Calculated properties

Pt (Fm-3m, no. 225), He hopping between interstitial positions, at the highest saddle for diffusion in three dimensions, He next to 4 Pt
functional: r2SCAN meta-GGA
remark: run without spin, though r2SCAN would give the crystal moments; rough, from a coarse k-mesh
V_rel: 10.0 Å³

cubic Sc2O3, As interstitial (As(i)), in the lowest form on its migration path
functional: DFT (PBEsol)
remark: not checked against measurements
relaxation volume at charge -1, Fermi level at the top of the valence band: 19.5 Å³
ΔV_rel (q = -1, EF = EC): 18.5 Å³

wurtzite GaN (P63mc), Sn on Ga's site next to interstitial F, in its lowest form at each charge
functional: r2SCAN meta-GGA
remark: not checked against measurements
defect relaxation volume for q = 0: 14.3 Å³
strain derivative of the formation energy in charge state 0 under tensile biaxial strain in the (001) plane: -279 meV/%
dE_f/dε for uniaxial stress ∥ [100] (ε > 0 in tension, q = 0, min. over orientations): -98 meV/%
strain derivative of the defect formation energy for uniaxial stress along [100] (tensile strain positive), charge state 0, maximum over defect orientations: -86 meV/%

CuAu-type In0.5Ga0.5As, Ga vacancy complexed with a S dopant on an As site (VGa–SAs), an ordered alloy, in its lowest form at each charge
functional: r2SCAN meta-GGA
remark: not checked against measurements
relaxation volume at charge -2, Fermi level at the top of the valence band: -15.9 Å³
ΔV_rel (q = -2, EF = EC): -46.7 Å³
change in formation energy per unit tensile biaxial strain in the (001) plane for charge state -2 with the Fermi level at the valence band maximum: 95 meV/%
strain coefficient of the formation energy (tension positive) for uniaxial loading along [100] of the tetragonal cell with free lateral relaxation, most negative or least positive over orientations, charge -2, Fermi level at EV: 34 meV/%
upper limit over orientations of the formation energy vs. tensile strain slope, [100] uniaxial stress in the tetragonal setting, charge -2, Fermi energy at the valence band edge: 60 meV/%

TaN (P-6m2, no. 187), Cl interstitial (Cl(i)), most stable site, Cl takes a site of N and pushes that atom out, Cl next to 6 Ta and 4 N, host N displaced off the lattice sites
functional: r2SCAN meta-GGA
remark: rough, from a coarse k-mesh
V_rel: 20.0 Å³

diamond-cubic Ge (Fd-3m), S on Ge's site next to interstitial F, in its lowest form at each charge
functional: r2SCAN meta-GGA
relaxation volume at charge +1, Fermi level at the top of the valence band: 13.1 Å³
ΔV_rel (q = +1, EF = EC): 20.5 Å³
change in formation energy per unit tensile biaxial strain in the (001) plane for charge state +1 with the Fermi level at the valence band maximum: -76 meV/%
minimum ∂E_form/∂ε over orientations, uniaxial tension along [110] with lateral relaxation, charge state +1, Fermi level at Ev: -51 meV/%
max ∂E_form/∂ε for [110] uniaxial stress, tension positive, maximum taken over orientations, charge state q = +1, εF = VBM: -24 meV/%

MgO (Fm-3m), Ga on Mg's site next to Sc on Mg's site, in its lowest form at each charge
functional: r2SCAN meta-GGA
remark: not checked against measurements
relaxation volume at charge -1, Fermi level at the top of the valence band: 18.8 Å³
ΔV_rel (q = -1, EF = EC): 9.0 Å³

3C-SiC, Co interstitial (Co(i)), in the lowest form on its migration path
functional: HSE06 hybrid DFT
remark: not checked against measurements
relaxation volume at charge +1, Fermi level at the top of the valence band: 9.8 Å³
ΔV_rel (q = +1, EF = EC): 9.4 Å³